monoclinic Al₄Sc₃YSi₄ (space group Cm, no. 8)
functional: r2SCAN meta-GGA
calculated density: 3.446 g/cm3
avg. NN distance r_NN: 2.649 Å
lattice constant a: 7.816 Å
length of lattice vector b: 11.08 Å
cell length c: 5.315 Å
conventional-cell β: 111.6 °

TiNb2Si2C5 (space group P3m1), on the lattice of ZrNb2Si2C5
functional: SevenNet-0 (machine-learned potential)
remark: without LO-TO splitting
highest optical phonon frequency at Γ: 774 cm⁻¹